## bare NiSi(010), in the setting Pnma, whose b is the shortest axis, surface Si atom (bonded to 4 Ni and Si, and to C of the adsorbate; 0.2 Å above the adsorbate-free surface's top heavy atom) beside reacted AlEt3 (split into C4H10Al (on Ni) and C2H5 (on Si)), coverage 0.89 per nm²
r2SCAN ΔSCF on r2SCAN+rVV10 geometries results
remark: its lab check passed, but had no case like this; the thin slab distorts; the surface is metastable, as it has a lower form; other products may be lower
core-level Si 2p3/2 binding energy (from the Fermi level, calibrated to one measured line): 99.45 eV
core-level Si 2p3/2 binding-energy shift (relative to the substrate's own line): -0.12 eV
initial-state part of the Si 2p3/2 shift (relative to the substrate's own line): -0.21 eV
final-state (screening) part of the Si 2p3/2 shift (relative to the substrate's own line): 0.09 eV